Ca4Po3Te [Pm-3m] by GAM → static ε_r 17.9
In₇Ir₃ [Im3̄m] by r2SCAN (remark: doubtful: the k-mesh, or the interpolation on it, may be too coarse) → a 9.465 Å
CuAlSSe [Cc], (010) surface, 3.8 Å film by HSE06 → E_surf 0.40 J/m²
In₂RhMg₆ [P31m], neutral antisite rhodium on the indium sublattice (Rh_In), 54 atoms per supercell by rev-vdW-DF2 → DOS near E_F (about ±0.4 eV) 0.383 states/eV per atom
VHf₂Se₃Te₃ [Cm], sheet, 2 layers thick by rVV10 → magnetic moment 0.16 μB/atom
Nb₃Ta₂HfC₆ [P3m1] by BEEF-vdW → DOS near E_F (about ±0.4 eV) 0.329 states/eV per atom
NaPdTl2F6 [I4/mmm], Ge substituting for Tl, 1 in 6 by PBEsol (remark: doubtful: the average over energy may be far from the value at the Fermi level itself, and can even change the other way) → DOS near E_F (about ±0.4 eV) 0.234 states/eV per atom
Na3Mg2BiO6 [C2/m], Rb substituting for Na (site 1 of 2), 1 in 12 by HSE06 (remark: doubtful) → calculated largest spacing between adjacent energy levels near the Fermi level 3.581 eV
Sb₂SeTe₂ [P2/m] by rVV10 → lowest optical-branch frequency at the BZ center (negative for an imaginary mode) 23.54 1/cm
Al₄CoRhRu₂ (112̄0) [R3m], d_slab = 10.4 Å by PBEsol → calculated bandgap energy 0.00 eV
ordered Mg₃Ga₀.₅Al₀.₅ [P4/mmm], lead-for-aluminum substitution (Pb_Al), substitution level 1/4 by r2SCAN → a 4.334 Å, length of lattice vector c 8.824 Å, ⟨d_NN⟩ (dopant site, 12-fold coordination) 3.155 Å, volumetric strain based on volume per atom 1.524 %
Sc8Ta [I4/mmm], (001) surface, 9.0 Å film by PBEsol → DOS near E_F (about ±0.2 eV) 1.614 states/eV per atom
PuOI [P4/nmm], sheet, 2 layers by rev-vdW-DF2 (remark: doubtful) → DOS near E_F (about ±0.2 eV) 2.047 states/eV per atom, spin polarisation near the Fermi level 100 %
Ag₂V₃SbS₆ [P31m] by r2SCAN → a 5.480 Å, length of lattice vector c 8.120 Å
Al₆CuTa [P4/mmm], neutral oxygen interstitial (Oᵢ), 32 atoms per supercell by HSE06 → DOS near E_F (about ±0.4 eV) 0.377 states/eV per atom
InGa3TeSe2S [Pm] by rev-vdW-DF2 → cell volume per atom 27.2 Å3/atom